According to GGA-PBEsol, a neutral C-on-Ge antisite (next to 4 C) in GeSiC (P3m1) (24-atom cell) has a density of states within about 0.4 eV of the Fermi level of 0.216 states/eV per atom.
At the GGA-PBE level, Au3IrAgPt (P4mm, tetragonal) shows a density of states within about 0.4 eV of the Fermi level of 0.693 states/eV per atom.
At the AM05 level, indium substituting for gold (site 2 of 2) in Sn2Ag3Au3 (Amm2, orthorhombic) (on 1 of 12 sublattice sites) (remark: doubtful) shows a density of states within about 0.4 eV of the Fermi level of 0.327 states/eV per atom.
At the GGA-PBE level, zinc substituting for copper (site 2 of 2) in famatinite Cu3SbS4 (dopant: Zn, 8.33%) shows a density of states within about 0.4 eV of the Fermi level of 0.384 states/eV per atom.